Simulation summary

Within PBEsol, orthorhombic Sr3Al2SnGe [Imm2, No. 44] (remark: without LO-TO splitting) is found to have a top zone-centre optical mode of 388 cm-1.